First-principles data

Calculations on boron incorporated on the tantalum sublattice in Aurivillius-phase SrBi₂Ta₂O₉ (Cmc2₁) with DD-RSH-CAM (remark: this charge state isn't settled) yield a nearest-neighbour B–O distance, charge state +1 of 1.41 Å, a B off-site displacement, q = +1 of 1.01 Å, a nearest-neighbour B–O distance, charge state -2 of 1.34 Å and a B off-site displacement, q = -2 of 1.29 Å. With DFT-r2SCAN, we obtain for boron incorporated on the lanthanum sublattice in hexagonal La₂O₃ (remark: this charge state isn't settled) a nearest-neighbour B–O distance, charge state +3 of 1.38 Å, a B off-site displacement, q = +3 of 1.20 Å, a nearest-neighbour B–O distance, charge state +2 of 1.38 Å, a B off-site displacement, q = +2 of 1.23 Å, a nearest-neighbour B–O distance, charge state 0 of 1.39 Å and a B off-site displacement, q = 0 of 1.34 Å.